With TASK, we obtain for an O vacancy with 2 N in place of 2 O beside it near the interface of amorphous Al2O3 on bixbyite In2O3(001) (0.0 Å into the bixbyite In2O3 from interface 1) (remark: one site in one model; involves a charge at which two N have bonded as N2 or its anion; includes a wider rearrangement of the stack; the same calculation in HSE06 missed its lab check) a (+6/+4) charge-transition level measured from the valence-band top of bixbyite In$_{2}$O$_{3}$ of 0.45 eV.
With r2SCAN on r2SCAN+rVV10 geometries, we obtain for a C atom (bonded to H and 2 C, and to Ru of the surface) of intact adsorbed 2,2,6,6-tetramethyl-3,5-heptanedione (enol) on bare (0001)-oriented ruthenium surface (coverage 0.63 per nm²) a Bader charge on C in the ground state of -0.19 e, a Bader atomic charge q(C) in the core-hole final state, hole charge counted of -1.16 e and a Bader electron gain ΔN of the adsorbate in response to core ionization (overestimates the transferred charge) of 0.86.
Calculations on the gas-phase conversion of BClI$_{2}$ to BI$_{3}$ via protonolysis by HI with release of HCl with transition-state theory with Eckart tunneling on PW6B95-D3(BJ)//ωB97X-D3(BJ) (remark: the same calculation in ωB97M-V missed its lab check on rates) yield a log10(k$_{∞}$/cm³ molecule⁻¹ s⁻¹) at 100 °C of -27.2, a log10(k$_{∞}$/cm³ molecule⁻¹ s⁻¹) at 200 °C of -24.3, a log10(k$_{∞}$/cm³ molecule⁻¹ s⁻¹) at 300 °C of -22.4 and a log10(k$_{∞}$/cm³ molecule⁻¹ s⁻¹) at 400 °C of -21.0.
With r2SCAN+rVV10, we obtain for Sr,Ta-codoped polar orthorhombic Hf$_{0.5}$Zr$_{0.5}$O$_{2}$ (Pca2₁) with 3.12% Sr and 6.25% Ta on the cation sites (stress-free, one quasi-random Zr15Hf14Ta2SrO64 cell, single domain, axis 1 the long one and 3 along the polarization as counted from fluorite) (remark: not checked against measurements) a piezoelectric constant e$_{33}$ of -1.51 C m⁻², a piezoelectric constant e$_{31}$ of -1.73 C m⁻², a piezoelectric constant e$_{32}$ of -1.65 C m⁻², a piezoelectric constant e$_{15}$ of -0.22 C m⁻² and a piezoelectric constant e$_{24}$ of 0.75 C m⁻².
Calculations on a Zn atom (bonded to 4 O; 3.49 Å from the defect) at interstitial H (charge -1; as H on metal; nearest metals Zn at 1.6 Å, Zn at 1.8 Å, Ga at 2.5 Å, Zn at 3.1 Å and In at 3.2 Å) in amorphous indium gallium zinc oxide with an atomic ratio of In:Ga:Zn = 1:3:6 with HSE06 on r2SCAN geometries (remark: such values missed their lab check; a learned potential made the glass; usually not the lowest form at this charge) yield a ⁶⁷Zn quadrupole coupling constant (C_Q) of -14.8 MHz.
Calculations on gaseous FeCl2(CO) (name: carbonyldichloroiron) with G0W0@ωB97X-D3(BJ)//ωB97X-D3(BJ) (remark: not checked against measurements) yield a negative of the energy of occupied level 1 relative to vacuum, counted from the highest, degenerate levels grouped of 9.9 eV, a negative of the energy of occupied level 2 relative to vacuum, counted from the highest, degenerate levels grouped of 10.8 eV, a negative of the energy of occupied level 3 relative to vacuum, counted from the highest, degenerate levels grouped of 11.0 eV, a negative of the energy of occupied level 4 relative to vacuum, counted from the highest, degenerate levels grouped of 11.4 eV, a negative of the energy of occupied level 5 relative to vacuum, counted from the highest, degenerate levels grouped of 11.4 eV and a negative of the energy of occupied level 6 relative to vacuum, counted from the highest, degenerate levels grouped of 11.6 eV.
Calculations on near-interface H interstitial in HfO$_{2}$/Si(001) (0.8 Å into the amorphous HfO2 from interface 2, the lower (001) face of Si against HfO2, bonded to 1 O at charge +1, bonded to 2 Hf at charge -1) with r2SCAN (remark: one site in one model; one charge is only metastable; its rebonding leaves an atom further out short of a bond; the same calculation in HSE06 missed its lab check) yield a +1/0 CTL with respect to the VBM of Si of 1.65 eV.
With harmonic transition-state theory on r2SCAN+rVV10//rev-vdW-DF2, we obtain for Si$_{2}$H$_{6}$* → SiH$_{3}$SiH$_{2}$* + H*, Ir(111), 2.5 Me-amd nm⁻² precoverage (1.61 nm² cell, Me-amd: N,N'-dimethylacetamidinate) (remark: the same calculation in rev-vdW-DF2 missed its lab check on clean surfaces' barriers; it may split as it lands; the saddle is mainly another motion than the bond's breaking; further bonds break past the saddle) a log10 k$_{f}$(200 °C) in s⁻¹ of 9.5, a log10 k$_{f}$(300 °C) in s⁻¹ of 9.8 and a log10 k$_{f}$(400 °C) in s⁻¹ of 10.0.
With RPBE on rescaled rev-vdW-DF2 geometries, we obtain for substitutional H on the Ni site 4.4 Å below the Ni-terminated δ-Ni$_{2}$Si(100) surface (axes b < a < c, H sits at the side of the vacancy, whose formation is included) (remark: the same calculation in rev-vdW-DF2 missed its lab check on pure metals; the clean slab may be magnetic) an E$_{f}$(H_Ni) with μ_H = ½ E(H$_{2}$, g) and μ_Ni from ferromagnetic bulk Ni of 1.85 eV.
With r2SCAN, we obtain for an O atom (bonded to 4 Zn; 2.63 Å from the defect) at an O vacancy holding one H (charge -1; as H on metal; the missing O was bonded to 4 Zn; nearest metals Zn at 1.6 Å, Zn at 1.8 Å, Zn at 2.1 Å, Zn at 2.3 Å and Zn at 3.1 Å) in amorphous ternary oxide containing gallium and zinc in a mole ratio of 1 to 5 (remark: such values missed their lab check; a learned potential made the glass; it may ionize in a larger cell; metals trap two of the electrons, and in HSE06 such forms are almost never as stable as charge +1) a C_Q (e²qQ/h) of ¹⁷O of 2.50 MHz and a quadrupolar asymmetry parameter η$_{Q}$ of 0.25.
With RPBE on r2SCAN geometries, we obtain for one impact of a neutral 15 eV Ar atom on amorphous SiO$_{2}$ with 4.1 Si-CH$_{3}$ per nm² (incident along the normal, on a line that passes 0.98 Å from H 1.2 Å above the top and 1.54 Å from H 1.4 Å above the top, slab at 0 K) (remark: not checked against measurements; a longer run might end differently; one trajectory, not a mean; a learned potential made the glass; too near zero to tell its sign) a permanent energy change from the Ar impact (relaxed slab with the Ar and any ejected species at rest, vs. untouched slab and free projectile) of 0.16 eV.
With r2SCAN+rVV10, we obtain for the reaction Zn-O + H2 → Zn-H + H-O of one molecule with one Zn-O bond in ZnSnO$_{3}$ glass (at one 2 Å bond picked for a low transition state, with the attacked Zn bonded to 4 O, and the leaving O to 1 Zn and 2 Sn at angles of 102° and 117° to the bond) (remark: this method missed its lab check on reaction energies; a learned potential made the glass; other bonds change too; the search is unsure in glasses with a metal; reducing the cations instead may be far more favourable) a reaction free energy (25 °C, 1 bar of each gas) of 1.06 eV, a reaction free energy (400 °C, 1 bar of each gas) of 1.54 eV and a reaction free energy (900 °C, 1 bar of each gas) of 2.19 eV.
Calculations on tetragonal WSi$_{2}$(110) ∥ 3C-SiC(111) (Si-terminated) coincidence interface with Ru on an Si site (one solute atom per 0.71 nm², matched at 4:9 surface cells, rotated by 0.2°, SiC strained by -1.7% and -2.5%) with PBEsol (remark: the same calculation in r2SCAN missed its lab check; an idealized interface, with no sites tried inside the SiC) yield a change in Griffith work of interfacial separation per solute atom (Rice-Wang, negative if embrittling), solute on the WSi$_{2}$ fracture surface of -0.33 eV.
Calculations on an In atom (bonded to 6 O; 3.59 Å from the defect) at an O vacancy with one H 3.2 Å away (charge -1; as H on metal; the missing O was bonded to 1 In and 2 Ga; the metals nearest to the vacant site are In at 1.7 Å, Ga at 1.7 Å, Ga at 2.2 Å, Ga at 2.6 Å and Ga at 3.5 Å) in amorphous In-Ga oxide (In:Ga = 1:1) with HSE06 on r2SCAN geometries (remark: such values missed their lab check, which had only other elements; a learned potential made the glass; metals trap two of the electrons, and in HSE06 such forms are almost never as stable as charge +1; includes a lasting rearrangement of the glass) yield a C_Q(¹¹⁵In) of -261 MHz.
Calculations on polar Pca2₁ Hf$_{0.25}$Zr$_{0.75}$O$_{2}$ containing Ga on 12.5% of cation sites together with compensating O-site vacancies on 3.12% of O sites (stress-free, one quasi-random Zr21Hf7Ga4O62 cell, single domain, axis 1 the long one and 3 along the polarization as counted from fluorite) with r2SCAN+rVV10 (remark: not checked against measurements; the polar phase is strongly distorted) yield a stiffness matrix element C44 of 66 GPa, a stiffness matrix element C55 of 53 GPa and a stiffness matrix element C66 of 77 GPa.
With r2SCAN with HSE06 band edges, we obtain for interstitial Ta in Si2CN4 (Aea2) (remark: a lower state may be missing; a charge may not be stable; a further charge may be stable; the carriers may be the host's own) a most positive stable charge state of 4 e.
With TASK on r2SCAN+rVV10 geometries, we obtain for HfS$_{2}$, P-3m1 phase, with 2.08% of Hf replaced by V (3.1 × 10^20 cm^-3) (bulk layered crystal, periodic array of neutral dopants, at the undoped r2SCAN+rVV10 lattice, no spin-orbit coupling) (remark: not checked against measurements) an rms electron–impurity matrix element times supercell volume at momentum transfer 1.00 Å⁻¹, 0.00 eV from the band edge of 29 eV Å³.
Calculations on the reaction AlH(CH$_{3}$)$_{2}$* → AlH(CH$_{3}$)* + CH$_{3}$* on Al/Sc-terminated Al$_{3}$Sc(111) precovered with 3.0 (Cp) per nm² (2.03 nm² cell) with RPBE//rev-vdW-DF2 (remark: this method puts whole depositions too far uphill; the surface itself rearranges; may include a further rebuilding of the surface) yield a reaction energy with each species adsorbed separately of -0.07 eV.
With ωB97X-D3(BJ), we obtain for gaseous Cu(MeCp)2⁺ (triplet, cation of: bis(methylcyclopentadienyl)copper) (remark: a ground state's spin is unsure) a shortest Cu–C bond length (central atom to ligand) of 2.184 Å, a longest Cu(center)–C(ligand) distance of 2.213 Å and a MeCp-Cu-MeCp angle of 178 degrees.
With ωB97M-V/SMD//B3LYP-D4 with no outer waters, we obtain for the aqueous conversion of [Ti(C3H2O4)2(OH)(H2O)]⁻ (octahedral, singlet, ligand bound by 4 carboxyl O) to [TiO(C3H2O4)(C3H3O4)]⁻ (square pyramidal, singlet, ligand bound by 4 carboxyl O, protonated at carboxyl O) (balanced by liquid water; ligand, in any protonation state: malonate) (remark: not checked against measurements) a ΔG° at 25 °C of 19.3 kJ/mol.
Calculations on V_O + 2 H near the a-La$_{2}$O$_{3}$/a-SiO$_{2}$ interface (1.8 Å into the amorphous La2O3 from interface 1) with HISS (remark: one site in one model; the passivant doesn't stay bonded at the defect; the defect moves or rebonds away from this site; includes a wider rearrangement of the stack; an unsure charge correction; its depth differs with its charge; the same calculation in HSE06 missed its lab check) yield a thermodynamic transition level ε(+4/+2) relative to the valence band maximum of amorphous La$_{2}$O$_{3}$ of 3.36 eV.
Calculations on yttrium diffusion by exchange with a vacancy in hexagonal NTa (P-6m2) (on Ta's site, paired with a vacancy of Ta) with optB86b-vdW on r2SCAN geometries (remark: not checked against measurements) yield a solute–vacancy binding energy (positive = attractive) of 0.82 eV.
Calculations on the Br_Ni defect at a site 5.2 Å under the (100) surface of ferromagnetically ordered Ni with rev-vdW-DF2 yield a height h of Br above the top atoms of the bare surface of -5.13 Å, a deviation of the bromine atom from the regular lattice position of 0.07 Å, a Br–Ni nearest-neighbour distance of 2.52 Å, a Bader charge on Br of -0.27 e, a Δm$_{tot}$ of the slab of -1.4 μ_B and a largest host-lattice atomic displacement u$_{max}$ of 0.15 Å.
With rev-vdW-DF2, we obtain for N$_{2}$H$_{4}$ adsorbed on the (111) surface of Rh precovered with 2.5 Me-amd per nm² (1.57 nm² cell, Me-amd: N,N'-dimethylacetamidinate) (remark: this method missed its lab check on clean surfaces) an adsorption energy (negative values indicate binding) of -1.29 eV.